Formula & Space group & Method & Remark & Formation energy from the elements [eV per atom] \\
\hline
Sr3Ga4 & Immm, orthorhombic & DFT-PBEsol & - & -0.5 \\
Ba2Mn2FeCoP4 & C222, orthorhombic & rev-vdW-DF2 & doubtful: it includes the strain energy of another functional's geometry & -0.9 \\
BaSrCu2Si2 & P-3m1, trigonal & DFT-PBEsol & - & -0.3 \\
Sn3Pb2S2Se3 & Imm2, orthorhombic & DFT-HSE06 & - & -0.5 \\